crystal  space group  functional  result
Sc8NSe4S3  R-3m  DFT-r2SCAN  Sc–N nearest-neighbor distance 2.31 Å; Sc–S nearest-neighbor distance 2.53 Å; Sc–Se nearest-neighbor distance 2.72 Å
TiVO₃  R3c, no. 161  DFT-r2SCAN  mean combined spin moment of each V atom and the polarization it induces 2.61 μB